DFT-HSE06 predicts that a Ge dangling bond backed by two Si and one Ge near the interface of SiO2 on relaxed Si0.75Ge0.25(001) (0.9 Å into the Si0.75Ge0.25 from interface 1, total charge 0, reaction: Ge• + HCl → Ge-Cl + H) (remark: one path at one site in one model; an end point may not be fully relaxed; not checked against measurements) has a ΔE_rxn (separated reactants → separated products) of 1.27 eV.
DFT-r2SCAN predicts that a Si dangling bond (backed by three Si, a centre of the Pb family) near the interface of HfO2/SiO2 stack on Si(110) (0.6 Å into the Si from interface 4, the lower (110) face of Si against SiO2, total charge 0, reaction: Si• + H2 → Si-H + H) (remark: one path at one site in one model; the same calculation in HSE06 missed its lab check) has a ΔE_rxn (separated reactants → separated products) of 1.24 eV.
r²SCAN+rVV10 gives a Ga dangling bond (two As and one O neighbours) near the interface of Al2O3 on Ga-terminated GaAs(001) (0.5 Å into the GaAs from interface 2, the lower cation-terminated (001) face of GaAs against Al2O3, total charge 0, reaction: Ga• + HF → Ga-F + H) (remark: one path at one site in one model; not checked against measurements) a ΔE_rxn (separated reactants → separated products) of 0.27 eV.
LC-ωPBE gives a Si dangling bond (backed by three Si, a centre of the Pb family) near the interface of Si(110)/SiO2 interface (0.9 Å into the Si from interface 1, total charge 0, reaction: Si• + HCl → Si-Cl + H) (remark: one path at one site in one model; not checked against measurements) a ΔE_rxn (separated reactants → separated products) of 0.69 eV.